compound	symmetry	functional	remark	E_f [eV/atom]
AlPdZrLi	P-43m	DFT-HSE06	doubtful: it includes the strain energy of another functional's geometry	-0.60
ordered ZnS0.25Te0.75	R3m	rMS-RPBEl	-	-0.45
NiRuCu6	P4/mmm	PET-OMat-S (machine-learned potential)	-	0.16
NbSn3S5Se3	Cm	DFT-PBEsol	-	-0.49